First-principles data

* rock-salt MgO, scandium substituting for magnesium (Sc_Mg), most stable geometry for each charge state: DD-r²SCAN (remark: not checked against measurements) isotropic principal value of the elastic dipole (positive if it expands the crystal) (charge +1, Fermi level at the valence band top) 5.3 eV
* rock-salt TiC (Fm-3m), Ga on Ti's site: r²SCAN (remark: not checked against measurements) isotropic principal value of the elastic dipole (positive if it expands the crystal) 2.2 eV